crystal	symmetry	functional	bulk modulus [GPa]	expt.
Mg10Si3O14(OH)4	No. 34	revPBE+D3	144	Mg10Si3O14(OH)4 (superhydrous B, Pnnm): bulk modulus = 153.83 GPa (Hill average of single-crystal elastic constants)